{"formula": "Co3Pt", "sg": "Pm-3m", "case": "(111) surface", "xc": "DFT (r2SCAN)", "work function Φ [eV]": 5.01}
{"formula": "TbFe2Ge2", "sg": "I4/mmm", "xc": "DFT (r2SCAN)", "mean atomic volume [Å^3/atom]": 16.7}
{"formula": "orthorhombic Zn₂La₂BN₃", "sg": "Immm", "xc": "DFT (r2SCAN)", "density [g/cm^3]": 5.65, "energy relative to competing phases [meV/atom]": 205, "cohesive energy [eV/atom]": 4.91, "DOS at EF [per eV per atom]": 0.20}
{"formula": "monoclinic SnCa₂S₄", "sg": "Cm", "xc": "DD-r2SCANH with spin-orbit coupling", "difference between the lowest direct and fundamental band gaps (E_dir − Eg) in DD-r2SCANH [eV]": 0.28}
{"formula": "ZrWS5", "sg": "P1", "xc": "r2SCAN+rVV10", "magnetic moment [μB/atom]": 0.00}
{"formula": "rhombohedral MnTe₆O₁₃ (123̄2) surface", "sg": "R3̄", "xc": "r2SCAN+U", "surface energy per unit area [J/m^2]": 0.41}
{"formula": "monoclinic SnPb₃AuKRbCs", "sg": "Pc", "xc": "G0W0 with spin-orbit coupling", "calculated energy band gap [eV]": 1.04}
{"formula": "Ti2Au5As2", "sg": "Pc", "xc": "r2SCAN+rVV10", "E_form [eV/atom]": -0.43}
{"formula": "Ba4Mn2TaSbO11F", "sg": "I4mm", "case": "(001) surface", "xc": "DFT (r2SCAN)", "surface energy per unit area [J/m^2]": 1.05}
{"formula": "Ti2Mn2GaC3", "sg": "P63/mmc", "case": "(10-12) surface", "xc": "DFT (r2SCAN)", "surface energy per unit area [J/m^2]": 1.99}
{"formula": "rhombohedral bismuth antimonide", "sg": "R3̄m", "xc": "r2SCAN+D4", "rigidity modulus [GPa]": 13, "Young's modulus [GPa]": 33}
{"formula": "BiInO3", "sg": "Cmc21", "xc": "DFT (r2SCAN)", "density [g/cm^3]": 8.85, "energy relative to competing phases [meV/atom]": 59, "cohesive energy [eV/atom]": 4.15}
{"formula": "Hf3GeC2", "sg": "Cmcm", "xc": "DFT (r2SCAN)", "mean atomic volume [Å^3/atom]": 14.7}
{"formula": "rhombohedral Na₉Fe₄Mo₅O₂₈P", "sg": "R3m", "xc": "r2SCAN+U", "magnetic moment [μB/atom]": 0.00}
{"formula": "TiW3Si2", "sg": "P6122", "xc": "DFT (r2SCAN)", "density [g/cm^3]": 12.48, "energy relative to competing phases [meV/atom]": 26, "cohesive energy [eV/atom]": 6.66, "DOS at EF [per eV per atom]": 0.56}
{"formula": "trigonal CoBaO₂", "sg": "P3₁21", "xc": "r2SCAN+U", "largest site-resolved magnetic moment [μ_B]": 2.38, "spontaneous magnetization [T]": 0.00, "min(E_non-FM) − EFM [meV per magnetic atom]": -74}
{"formula": "MnGaSi", "sg": "I4/mmm", "xc": "DFT (r2SCAN)", "magnetic moment [μB/atom]": 0.76}
{"formula": "Li2Sc3P3S", "sg": "R3m", "case": "(0001) surface", "xc": "DFT (r2SCAN)", "surface energy per unit area [J/m^2]": 0.44}
{"formula": "orthorhombic CuYO₃", "sg": "Pnma", "xc": "DFT (r2SCAN)", "bulk modulus B0 [GPa]": 140}
{"formula": "monoclinic Cd₃Se₂S (3 3 1̄) surface", "sg": "Cc", "xc": "r2SCAN+rVV10", "surface energy per unit area [J/m^2]": 0.51}
{"formula": "triclinic NiV₃Sb₅", "sg": "P1̄", "xc": "r2SCAN+rVV10", "E_form [eV/atom]": -0.16}
{"formula": "hexagonal V₂MgSe₃", "sg": "P6₃/mcm", "xc": "r2SCAN+rVV10", "magnetic moment [μB/atom]": 0.00}
{"formula": "monoclinic MnBa₂O₃", "sg": "C2/c", "xc": "r2SCAN+U", "magnetic moment [μB/atom]": 0.00}
{"formula": "ScNi2Al", "sg": "P63/mmc", "xc": "DFT (r2SCAN)", "E_form [eV/atom]": -0.58}